Simulation summary

We ran DFT (PBEsol) on Cs2NaVI6 in P-3m1 (remark: without LO-TO splitting) and found that its highest Γ-point phonon frequency is 228 cm^-1.
When Fe5Si in P-3m1 is calculated with WC, the average DOS within approximately ±0.2 eV of the Fermi level is 0.751 states/eV per atom, the spin polarization P close to the Fermi level is -20.38 % and the highest spin magnetic moment among all atomic sites is 2.367 Bohr magnetons.
When Li2SnTe3 in Cc is calculated with SevenNet-0 (machine-learned potential), the compression modulus is 18 GPa.
We ran hybrid DFT (HSE06) on In2Ga3Al3N8 in P3m1 and found that its electron effective mass is 0.23 m₀.
When Ca5Mg4Al in P4/mmm is calculated with DFT (r2SCAN), the compression modulus is 29 GPa.
When Y2In2SeS5 in Cm is calculated with B1WC, the theoretical smallest direct gap is 1.542 eV.
When Ti5Mg2 in C2/m is calculated with PET-OMat-S (machine-learned potential), the GH is 40.45 GPa, the polycrystalline Young's modulus (Hill) is 102.9 GPa, the isotropic Poisson ratio (VRH) is 0.272, the vL (polycrystal) is 5.864 km/s, the vt (polycrystal) is 3.283 km/s and the Debye temperature from elastic constants is 413.6 K.
We ran DFT (PBEsol) on CdZn4Se3Te2 in Cm (+0.8% biaxial strain in the (001) plane) and found that its total energy per atom referenced to zero strain is 0.795 meV per atom and its average in-plane stress (σxx + σyy)/2 (tensile > 0) is 0.621 GPa.